Calculated properties

Compound	Symmetry	Case	Method	Remark	Result	expt.
plutonium oxychloride (PuOCl)	P4/nmm	(100)-oriented surface, 9.8 Å thick	PBEsol	doubtful	electron work function 3.31 eV	-
copper(I) iodide (CuI)	-	neutral I_Cu defect in a sheet, periodic cell with 36 atoms	LDA	doubtful: a label or description may not fit the structure that was computed	electron work function 5.14 eV	-
N3 P1 Sc4	Pm-3m	-	HSE06	doubtful: it includes the strain energy of another functional's geometry	formation enthalpy -1.63 eV per atom	-
vanadium digermanide (VGe2)	I4/mmm	(100)-oriented surface, 4.9 Å thick	PET-OMat-S (machine-learned potential)	-	surface energy σ 1.35 J m-2	-
α-uranium trioxide	P-3m1	-	r2SCAN+D3(BJ)	doubtful: it includes the strain energy of another functional's geometry	formation enthalpy -3.17 eV per atom	UO3 (γ): formation enthalpy -1223.8 kJ/mol (298.15 K)
Cu4 Ge4 Sc3	Immm	Li_Cu defect, 12.5% Li-doped	OFR2	-	density of states within about 0.4 eV of the Fermi energy 0.255 states/eV per atom	-
Cu4CoSi2S7	C2	-	r2SCAN+rVV10	not the ground state; doubtful: it includes the strain energy of another functional's geometry	formation enthalpy -0.62 eV per atom	-
La2 Rh1 Sn4	Amm2	(010)-oriented surface, 11.5 Å thick	HISS	doubtful: the cell's symmetry or starting geometry may have kept it from a lower structure	density of states within about 0.2 eV of the Fermi energy 0.532 states/eV per atom	-
ordered Hg0.2Zn0.8Te	I-4m2	As_Te defect (site 1 of 3), substitution level 1/25	r2SCAN	-	substitution energy 1.27 eV	-
ScPdAuZn	F-43m	-	HISS+SOC	-	density of states within about 0.2 eV of the Fermi energy 0.351 states/eV per atom; mean Fermi speed 8.816 10⁵ m/s	-
Ca5 Mg1	P-6m2	(11-20)-oriented surface, 7.6 Å thick	MEAM (force field)	-	surface energy σ 0.47 J m-2	-
SrAu2Ag2	I4/mmm	Cu substituting for Ag, 1 in 10	r2SCAN	-	substitution energy 0.35 eV	-
kotulskite (PdTe)	P63/mmc	-	HSE03	-	calculated band gap 0.00 eV	band gap 0 eV (NiAs type, a metal, no gap)
Au1 Ti1 Zr2	P4/mmm	neutral V_Zr defect, periodic cell with 32 atoms	PBEsol	-	density of states within about 0.4 eV of the Fermi energy 0.877 states/eV per atom	-
Ba2 Ga3 Pt4 Sn1	P-4m2	neutral Sn_Pt defect (site 2 of 3), pure-element reservoirs, 30-atom supercell	r2SCAN+SOC	doubtful: it includes the strain energy of another functional's geometry	defect formation energy 1.07 eV	-
Nb2AuC	R3m	-	PET-OMat-S (machine-learned potential)	-	B_0 174 GPa	-
Al1 Au2 Mg1 Zn1	P3m1	(11-20)-oriented surface, 8.9 Å thick	HSE06	doubtful	density of states within about 0.2 eV of the Fermi energy 0.220 states/eV per atom	-
Ga5 In1 Sr5	P-6m2	La_Sr defect (5-fold site), substitution level 1/15	r2SCAN	-	density of states within about 0.4 eV of the Fermi energy 0.477 states/eV per atom	-
BaAg2GeS4	I222	neutral Ag-on-Ba antisite, 32-atom cell, from the pure elements	MACE-MPA-0+D3(BJ) (machine-learned potential)	-	defect formation energy 5.40 eV	-
Cs2 F6 Rb1 Sc1	-	(110) film, film thickness ~13 Å, plane indexed on the ordered lattice	HISS+SOC	-	VBM depth below vacuum 9.45 eV	-
Bi2 In3 La1	C2/c	(001)-oriented surface, 4.6 Å thick	WC	-	electron affinity 3.95 eV	-
Al1 Co1 Ti1	Cmcm	(001)-oriented surface, 10.0 Å thick	HSE12	doubtful: it includes the strain energy of another functional's geometry	surface energy σ 2.36 J m-2	-
As2 Ca1 Ni2 Y1	P-3m1	La_Ca defect, substitution level 1/4	EV93	-	density of states within about 0.4 eV of the Fermi energy 0.515 states/eV per atom	-
Hf1 Mo1 N1	P4/nmm	-	MACE-MPA-0 (machine-learned potential)	-	formation enthalpy -1.17 eV per atom	-
Sc2NS	P63/mmc	(11-20) surface, 6.6 Å film	PBEsol	-	electron work function 3.00 eV	-
Br5 Cs1 Mg1 Rb2	Immm	neutral Rb_Cs defect, periodic cell with 36 atoms	optB88-vdW	-	calculated largest gap near E_F 3.677 eV; calculated energy gap between occupied and unoccupied states 3.677 eV	-
Co2 Fe1 Pt1	P4/mmm	Pd_Co defect, substitution level 1/16	r2SCAN	-	density of states within about 0.4 eV of the Fermi energy 0.675 states/eV per atom; spin polarization P close to the Fermi level -64.51 %; net μ_spin per cell 56.4 μB; maximum atom-resolved spin moment 3.235 μB	-
NbPd2	I4/mmm	(110) surface, 7.1 Å film	LDA (VWN)	-	density of states within about 0.2 eV of the Fermi energy 0.809 states/eV per atom	-
Ti3Pd2	P4/mmm	-	PBEsol	-	elastic stiffness constant C33 220.8 GPa; elastic stiffness constant C44 89.01 GPa; maximum atom-resolved spin moment 0.000 μB; Hill-averaged Poisson ratio 0.341; polycrystalline P-wave velocity 5.519 km/s; S-wave velocity of the polycrystalline material 2.711 km/s	-
half-Heusler NiMnSb	F-43m	-	PBEsol	-	a-axis lattice constant 5.819 Å	a = 5.909 Å (C1_b half-Heusler, 298 K)
Al4 Ge1 Pt1	P4/mmm	(101)-oriented surface, 3.4 Å thick	PET-MAD-S 1.6 (machine-learned potential)	-	surface energy σ 1.11 J m-2	-
orthorhombic platinum silicide	-	-	rev-vdW-DF2	-	density of states within about 0.4 eV of the Fermi energy 0.253 states/eV per atom	-